Computed values

According to HSE, Mg2SeTe [No. 166] (+0.5% uniaxial deformation along [1-100]) (remark: without LO-TO splitting) has a highest-frequency Γ mode without LO–TO splitting of 307 1/cm.

At the SCAN level, BAl3Sb4 [No. 115] shows a hole effective mass (harmonic mean over directions) of 0.165 m_0.

According to GGA-PBEsol, intermetallic Ba2Au [No. 164] has an elastic-constant Debye temperature T_D of 97.27 K.

According to r²SCAN, the lanthanum gallium silicide LaGa6Si [No. 123] has a theoretical density of 6.160 g cm⁻³, a mean nearest-neighbour (NN) spacing of 2.632 angstrom, a cell parameter a of 4.674 angstrom, a lattice parameter c of 7.222 angstrom and a mean bond length between the Si site and its 8 nearest neighbours of 2.661 angstrom.